Within DD-r2SCANH with spin-orbit coupling, BeYbCl₄ (Pnna, No. 52) is found to have a calculated bandgap of 5.39 eV.
YbSiBr₆ (P3̄, No. 147) was studied in r2SCAN+rVV10, where its calculated bandgap equals 0.69 eV.
Fe3Co4 (C2/m) was studied in r²SCAN, where its calculated bandgap equals 0.00 eV.
Within r²SCAN, Ti5TaC5 (C2/m) is found to have a calculated bandgap of 0.00 eV.